loss of one Cl atom from adsorbed Al(CH3)Cl to the surface, forming Al(CH3)* and Cl*, on Al-terminated Al3Ti(110) was studied in optB88-vdW//rev-vdW-DF2 (remark: this method puts whole depositions too far uphill), where its reaction energy for separately adsorbed reactants and products equals 0.27 eV.

the reaction CH3* → CH2* + H* on Rh(211) was studied in rev-vdW-DF2 (remark: not checked against measurements), where its reaction energy for separately adsorbed reactants and products equals -0.07 eV.

the reaction SiClOH* → OH* + SiCl* on Si-terminated Mo5Si3(110) was studied in rev-vdW-DF2 (remark: not checked against measurements), where its reaction energy for separately adsorbed reactants and products equals 0.19 eV.

Within r2SCAN on r2SCAN+rVV10 geometries, the reaction Si-H + NH3 → Si-NH2 + H2 of one molecule with one Si-H bond in a-SiCN:H (39 at.% H, Si36N22C28H54) (single representative site, d(Si–H) = 1.47 Å, attacked Si coordination: 1 H + 3 N, leaving H coordination: 1 Si) (remark: the same calculation in r2SCAN+rVV10 missed its lab check on reaction energies; the glass is a bond-switching model) is found to have a net reaction energy (zero at infinitely separated molecule and glass, byproduct evolved as free gas, exothermic negative) of -0.25 eV.

Within HSE06-D3(BJ)//r2SCAN+rVV10, the etch step (*Si)SiH3 + H(g) → *Si• + SiH4(g) (H• breaking the last Si-Si back bond) on Si(111), with one H on each top Si atom (1.15 nm² cell) (remark: not checked against measurements) is found to have a reaction energy from separated reactants to separated products of -0.79 eV, an E(adsorbed products) − E(separated reactants) of -1.08 eV and a desorption energy of the gas-phase product of 0.29 eV.

Within optB88-vdW//r2SCAN+rVV10, the reaction [C2H5O]* + Ru(tmm)(CO)3 → [C2H5O]Ru(tmm)(CO)2* + CO (Ru(tmm)(CO)3 = tricarbonyl(trimethylenemethane)ruthenium) at a full inhibitor layer of ethanol (bound by EtOH → C2H5O* + ½ H2; 4.2 per nm²) on bare Pt(111) (1.67 nm² cell) (remark: not checked against measurements; the reference layer relaxed to a lower form) is found to have a ΔE, separated reactants → adsorbed products of 0.71 eV and a reaction energy from the separated reactants to the separated products of 0.98 eV.

Within rev-vdW-DF2, the surface reaction NH3(ads) + F(ads) → NH2(ads) + HF(ads) on Ir(211) (remark: not checked against measurements) is found to have a reaction energy for separately adsorbed reactants and products of 0.24 eV.

Within r2SCAN+rVV10, the reaction O-H* + ZrCl4 → O-ZrCl3* + HCl (first ligand exchange) on hydroxylated β-Ga2O3 substrate, (010) face, OH site density 5.8 nm^-2 (terminal) and 5.8 nm^-2 (bridging) (cell cross-section 1.37 nm² parallel to the surface) (remark: not checked against measurements; other bonds change too) is found to have a reaction energy from separated reactants to separated products of -1.47 eV, a reaction energy to the adsorbed product state, referenced to the separated reactants, before desorption of -1.94 eV and an E_des of the gaseous product of 0.47 eV.

decomposition of surface-bound Mo(cyclo-C(CHCH3)CHCHCHCH) to adsorbed Mo and adsorbed cyclo-C(CHCH3)CHCHCHCH on molybdenum (110) was studied in optB88-vdW//rev-vdW-DF2 (remark: this method puts whole depositions too far uphill), where its reaction energy for separately adsorbed reactants and products equals -0.12 eV.

Within RPBE//rev-vdW-DF2, the reaction cyclo[C(C(C)(CH2))CHCHC(CO)CHCH]* → cyclo[C(CC)CHCHC(CO)CHCH]* + CH2* on Ru(10-11) (remark: not checked against measurements) is found to have a reaction energy for separately adsorbed reactants and products of 0.11 eV.

Within optB88-vdW//rev-vdW-DF2, the reaction SiC* → C* + Si* on Al-terminated RuAl(100) (remark: not checked against measurements) is found to have a reaction energy for separately adsorbed reactants and products of 0.25 eV.

Within RPBE//r2SCAN+rVV10, the reaction Cl* + H* → HCl(g) (recombinative desorption) at neighbouring atoms of two dimers in one row (Si-Cl and Si-H) on otherwise clean silicon (001) surface with 2×1 periodicity and a single phosphorus atom immediately below the reaction site (cell cross-section 2.36 nm² parallel to the surface) (remark: not checked against measurements) is found to have a reaction energy with products at infinite separation of 2.28 eV.

Within rev-vdW-DF2, the elementary step CH3N(CH2)CH2O* + * → CH3N(CH2)CH2* + O* on Cu(111) (remark: not checked against measurements) is found to have a reaction energy for separately adsorbed reactants and products of 0.57 eV.

Within rev-vdW-DF2//r2SCAN+rVV10, the reaction N-H* + HfCpCl3 → N-Hf(C5H5)Cl2* + HCl (HfCpCl3 = trichloro(cyclopentadienyl)hafnium) at a full inhibitor layer of acetylacetone (enol) (bound by Hacac + NH2* → C5H7O2* + NH3; 3.4 per nm²), less one molecule per cell, on a-Si3N4 surface bearing 4.3 NH2 groups and 4.3 NH groups per nm² (cell footprint 1.16 nm²) (remark: not checked against measurements; its edge-sharing tetrahedra may be unusually reactive; one patch of a glass that a learned potential made; the separated products may be too high; the slab has a lower form) is found to have a reaction energy from the separated reactants to the separated products of 1.46 eV.

The reaction Cl* + H* → HCl(g) (recombinative desorption) at neighbouring atoms of two dimers in one row (Ge-Cl and Ge-H) on otherwise H-covered Si(001)-2×1, with its top two layers of Ge (cell cross-section 2.36 nm² parallel to the surface) was studied in HSE06-D3(BJ)//r2SCAN+rVV10 with a ωB97M-V cluster correction (remark: not checked against measurements), where its reaction energy with products at infinite separation equals 2.51 eV, its energy of reaction to the adsorbed products (desorption not included) equals 2.10 eV and its E_des of the gaseous product equals 0.41 eV.

Within optB88-vdW//rev-vdW-DF2, the reaction Mo((CH3)3CN)2(N(CH3)2)2(NH2)* → Mo((CH3)3CN)2(HN(CH3)2)(N(CH3)2)(NH)* on Mo/N-terminated β-Mo2N(001) (remark: this method puts whole depositions too far uphill) is found to have a reaction energy for separately adsorbed reactants and products of 0.17 eV.

Within HSE06-D3(BJ)//r2SCAN+rVV10, the reaction Mg(C5H5)2(g) → MgC5H5* + C5H5* (dissociative adsorption; MgC5H5 goes to the N atom and C5H5 to the Ga atom) at two top atoms that surface each other across a trough (bare Ga and bare N) on bare GaN(10-10) surface (cell cross-section 1.32 nm² parallel to the surface) (remark: not checked against measurements) is found to have a reaction energy relative to the separated reactants of -2.77 eV.

Al(CH2CHCH2)Cl(a) → AlCl(a) + CH2CHCH2(a), NiAl(110), Al/Ni termination was studied in optB88-vdW//rev-vdW-DF2 (remark: this method puts whole depositions too far uphill), where its reaction energy for separately adsorbed reactants and products equals 0.32 eV.

the reaction CH3CH2CH3* → CH3CH2CH2* + H* on Si-terminated Mo3Si(110) was studied in r2SCAN+rVV10//rev-vdW-DF2 (remark: not checked against measurements), where its reaction energy for separately adsorbed reactants and products equals 0.18 eV.

The reaction triazole → C2H3N3* (with its ring open; triazole = 1,2,4-triazole) on pristine W(110) (cell footprint 1.13 nm²) was studied in r2SCAN+rVV10 (remark: not checked against measurements), where its ΔE_r for forming the adsorbed products from the non-interacting reactants, with the surface annealed equals -5.13 eV.

the reaction TiBr4* + SiCl3* → TiBr3* + SiBrCl3* on Si/Ti-terminated C54-TiSi2(131) (axes a < b < c) was studied in rev-vdW-DF2 (remark: this method puts whole depositions too far uphill), where its reaction energy for separately adsorbed reactants and products equals 1.69 eV.

Within optB88-vdW//rev-vdW-DF2, the reaction H2* → 2 H* on Si-terminated tetragonal MoSi2(112) precovered with 3.2 CH per nm² (1.24 nm² of surface per periodic cell) (remark: not checked against measurements) is found to have a reaction energy for separately adsorbed reactants and products of -1.32 eV.

loss of one Cl atom from adsorbed SiCl2I to the surface, forming SiClI* and Cl*, on Si-terminated TaSi2(10-12) was studied in rev-vdW-DF2 (remark: not checked against measurements), where its reaction energy for separately adsorbed reactants and products equals -0.14 eV.

Within rev-vdW-DF2, splitting of chemisorbed AlH(CH3) into adsorbed Al(CH3) and a hydrogen adatom on Al-terminated θ-CuAl2(001) (remark: this method puts whole depositions too far uphill) is found to have a reaction energy for separately adsorbed reactants and products of 0.34 eV.